Calculations on the reaction Si-CH3 + HCl → Si-Cl + CH4 of one molecule with one Si-CH3 bond in Si30C10O55H30 supercell representing OSG (SiCOH) with 1 terminal methyl per 3 Si (at one 1.84 Å bond picked for a low transition state, with the attacked Si bonded to 3 O and 1 C, and the leaving C to 3 H and 1 Si at angles of 110°, 111° and 112° to the bond) with transition-state theory on r²SCAN+rVV10 (remark: not checked against measurements; the glass is a bond-switching model; no tunnelling or back reaction) yield a log10 of the prefactor in s⁻¹ (including the zero-point term, 900 °C) of 11.7.

With transition-state theory on r²SCAN+rVV10, we obtain for the reaction Si-CH3 + NH3 → Si-NH2 + CH4 of one molecule with one Si-CH3 bond in amorphous hydrogenated silicon carbide (a-SiC:H) containing 42 at.% hydrogen (Si40C44H60 model) (at one 1.88 Å bond picked as typical, with the attacked Si bonded to 4 C, and the leaving C to 3 H and 1 Si at angles of 106°, 108° and 120° to the bond) (remark: not checked against measurements; the glass is a bond-switching model; no tunnelling or back reaction) a log10 of the prefactor in s⁻¹ (including the zero-point term, 900 °C) of 13.1.